{"formula": "amorphous InGaZnO4 (cooled at 3 K/ps)", "case": "Ga atom (bonded to 4 O; 3.55 Å from the defect) at an O vacancy holding one H (charge +1; as H on metal; the missing O was bonded to 3 In and 1 Zn; nearest metals Zn at 2.0 Å, In at 2.0 Å, In at 2.7 Å, In at 3.1 Å and Ga at 3.3 Å)", "xc": "LAK on r2SCAN geometries", "remark": "such values missed their lab check; a learned potential made the glass", "⁷¹Ga quadrupole coupling constant (C_Q) [MHz]": -11.0}